First-principles data

crystal  space group  case  method  V/N [Å3/atom]
GeSiN2O  P21  +3% biaxial strain in the (100) plane  DFT-PBE  14
N6 Ti1 Zr5  Pmmm, No. 47  -2% (001) biaxial strain  DFT-r2SCAN  11
B6 N5 P1  R32, No. 155  -  GFN1-xTB (tight binding)  10
Al1 Cu2 Ga1 O4  P-3m1, No. 164  under uniaxial strain of +2% in the [0001] direction  DFT-PBEsol  11